Simulation summary

compound	symmetry	system	theory	remark	result
MoNiCuAl	P4mm, No. 99	-	AM05	-	near-Fermi-level density of states (DOS, window half-width ≈ 0.2 eV) 0.493 states/eV per atom; Fermi velocity averaged over the Fermi surface 4.863 10⁵ m/s
ordered MnCo<sub>2</sub>Si<sub>0.5</sub>Ge<sub>0.5</sub>	P4/mmm, No. 123	+2% biaxial strain in (001), no Poisson relaxation	DFT-PBEsol	-	near-Fermi-level density of states (DOS, window half-width ≈ 0.2 eV) 0.320 states/eV per atom; near-E<sub>F</sub> spin polarization 98.18 %; largest on-site spin moment 3.088 Bohr magnetons; strain energy E<sub>s</sub> 13.09 meV per atom; average in-plane stress (σ<sub>xx</sub> + σ<sub>yy</sub>)/2 (tensile > 0) 9.217 GPa
ScMg<sub>5</sub>	Cm, No. 8	at 1 GPa	DFT-PBEsol	-	near-Fermi-level density of states (DOS, window half-width ≈ 0.2 eV) 0.703 states/eV per atom
Li<sub>3</sub>Mg	Fm-3m, No. 225	using the Li<sub>3</sub>Tl cell parameters	DFT (r2SCAN)	-	near-Fermi-level density of states (DOS, window half-width ≈ 0.2 eV) 0.478 states/eV per atom; Fermi velocity averaged over the Fermi surface 8.094 10⁵ m/s
Co3Si	P63/mmc	+2% uniaxial strain along [0001]	WC	-	near-Fermi-level density of states (DOS, window half-width ≈ 0.2 eV) 1.125 states/eV per atom
LuYTl<sub>6</sub>	P4/mmm, No. 123	-	DFT (r2SCAN)	-	near-Fermi-level density of states (DOS, window half-width ≈ 0.2 eV) 0.453 states/eV per atom
Hf<sub>2</sub>Zr<sub>2</sub>NbN<sub>5</sub>	R-3m, No. 166	-	rev-vdW-DF2	doubtful	near-Fermi-level density of states (DOS, window half-width ≈ 0.2 eV) 0.370 states/eV per atom
Ta2NbVC3	Cm	on the lattice of Ta2HfVC3	mTASK	-	near-Fermi-level density of states (DOS, window half-width ≈ 0.2 eV) 0.405 states/eV per atom
TiVSTe<sub>3</sub>	P3m1, No. 156	using the TiTaSTe<sub>3</sub> cell parameters	optB86b-vdW	-	near-Fermi-level density of states (DOS, window half-width ≈ 0.2 eV) 0.667 states/eV per atom; near-E<sub>F</sub> spin polarization 50.95 %; largest on-site spin moment 1.378 Bohr magnetons
ordered Ba<sub>0.5</sub>Ca<sub>0.5</sub>Ta<sub>0.5</sub>Nb<sub>0.5</sub>O<sub>3</sub>	F-43m, No. 216	using the BaSrTaNbO<sub>6</sub> cell parameters	SCAN+rVV10	-	near-Fermi-level density of states (DOS, window half-width ≈ 0.2 eV) 0.262 states/eV per atom
NbCo<sub>2</sub>B<sub>4</sub>	Immm, No. 71	using the CrCo<sub>2</sub>B<sub>4</sub> cell parameters	hybrid DFT (HSE06)	-	near-Fermi-level density of states (DOS, window half-width ≈ 0.2 eV) 0.166 states/eV per atom
rutile iridium(IV) oxide	-	under +3.38% shear between [100] and [001]	vdW-DF-C09	-	near-Fermi-level density of states (DOS, window half-width ≈ 0.2 eV) 0.473 states/eV per atom; strain energy E<sub>s</sub> 4.124 meV per atom; shear stress 3.655 GPa
LuScSi	I4/mmm	-2% biaxial strain in the (001) plane	LAK	-	near-Fermi-level density of states (DOS, window half-width ≈ 0.2 eV) 0.941 states/eV per atom
FeIrNi6	P4/mmm	-	PBEsol+SOC	-	near-Fermi-level density of states (DOS, window half-width ≈ 0.2 eV) 1.409 states/eV per atom; largest on-site spin moment 2.870 Bohr magnetons; magnitude of the largest atomic orbital magnetic moment 0.102 Bohr magnetons
ordered CGe<sub>0.5</sub>Si<sub>0.5</sub>	R3m, No. 160	-	rev-vdW-DF2	-	near-Fermi-level density of states (DOS, window half-width ≈ 0.2 eV) 0.240 states/eV per atom
PbSiGe2	Pmm2	+0.75% biaxial strain in the (001) plane	rMS-RPBEl	-	near-Fermi-level density of states (DOS, window half-width ≈ 0.2 eV) 0.079 states/eV per atom
SrCuO2	Cmcm	-	DFT (r2SCAN)	-	near-Fermi-level density of states (DOS, window half-width ≈ 0.2 eV) 0.169 states/eV per atom
RuCu<sub>2</sub>	P-3m1, No. 164	-	LAK	-	near-Fermi-level density of states (DOS, window half-width ≈ 0.2 eV) 0.788 states/eV per atom; Fermi velocity averaged over the Fermi surface 4.417 10⁵ m/s
HfPdNiAl	P6<sub>3</sub>mc, No. 186	-	optPBE-vdW	-	near-Fermi-level density of states (DOS, window half-width ≈ 0.2 eV) 0.607 states/eV per atom; total energy with respect to the P-3m1 structure 12.57 meV per atom
Mg<sub>2</sub>Y<sub>6</sub>N	Fm-3m, No. 225	-2.4% biaxial strain in (001), no Poisson relaxation	DFT (r2SCAN)	-	near-Fermi-level density of states (DOS, window half-width ≈ 0.2 eV) 0.801 states/eV per atom; strain energy E<sub>s</sub> 12.56 meV per atom; average in-plane stress (σ<sub>xx</sub> + σ<sub>yy</sub>)/2 (tensile > 0) -3.278 GPa
Ir<sub>5</sub>Ni<sub>3</sub>	I-4m2, No. 119	under biaxial strain of -1.6% in the (001) plane	hybrid DFT (HSE06)	-	near-Fermi-level density of states (DOS, window half-width ≈ 0.2 eV) 0.914 states/eV per atom; strain energy E<sub>s</sub> 10.15 meV per atom; average in-plane stress (σ<sub>xx</sub> + σ<sub>yy</sub>)/2 (tensile > 0) -8.425 GPa
Hf6Al2O	P-3m1	on the lattice of Ti6Al2O	LAK	-	near-Fermi-level density of states (DOS, window half-width ≈ 0.2 eV) 0.692 states/eV per atom
V3Si2C2N3	R3m	-	DFT (LDA)	-	near-Fermi-level density of states (DOS, window half-width ≈ 0.2 eV) 0.562 states/eV per atom; near-E<sub>F</sub> spin polarization 7.88 %; largest on-site spin moment 0.353 Bohr magnetons
Ni7Au2	P-62m	-	hybrid DFT (HSE06)	-	near-Fermi-level density of states (DOS, window half-width ≈ 0.2 eV) 0.344 states/eV per atom; near-E<sub>F</sub> spin polarization -29.64 %; largest on-site spin moment 1.007 Bohr magnetons
HNiSe2	Pmn21	on the lattice of HNiS2	hybrid DFT (HSE06)	-	near-Fermi-level density of states (DOS, window half-width ≈ 0.2 eV) 0.156 states/eV per atom
NbSnS<sub>3</sub>Se	P3m1, No. 156	-	DFT (r2SCAN)	-	near-Fermi-level density of states (DOS, window half-width ≈ 0.2 eV) 0.376 states/eV per atom
CrTiNbN<sub>3</sub>	P3m1, No. 156	-	DFT (LDA)	-	near-Fermi-level density of states (DOS, window half-width ≈ 0.2 eV) 0.501 states/eV per atom; near-E<sub>F</sub> spin polarization 7.98 %; largest on-site spin moment 2.041 Bohr magnetons
BaCoSn<sub>3</sub>	I4mm, No. 107	under +2.4% shear between [110] and [001]	DFT (r2SCAN)	-	near-Fermi-level density of states (DOS, window half-width ≈ 0.2 eV) 0.492 states/eV per atom; strain energy E<sub>s</sub> 1.399 meV per atom; shear stress 0.740 GPa
LiC12	-	sheet	WC	-	near-Fermi-level density of states (DOS, window half-width ≈ 0.2 eV) 0.169 states/eV per atom
TiVB<sub>2</sub>	Pmc2<sub>1</sub>, No. 26	at 15 GPa	DFT (r2SCAN)	-	near-Fermi-level density of states (DOS, window half-width ≈ 0.2 eV) 0.387 states/eV per atom
CaIr5	P6/mmm	on the lattice of CaCo5	DFT-PBEsol	-	near-Fermi-level density of states (DOS, window half-width ≈ 0.2 eV) 1.008 states/eV per atom
CuGaTe2	Pm	+0.8% biaxial strain in the (001) plane	rev-vdW-DF2	-	near-Fermi-level density of states (DOS, window half-width ≈ 0.2 eV) 0.069 states/eV per atom; strain energy E<sub>s</sub> 0.647 meV per atom; average in-plane stress (σ<sub>xx</sub> + σ<sub>yy</sub>)/2 (tensile > 0) 0.535 GPa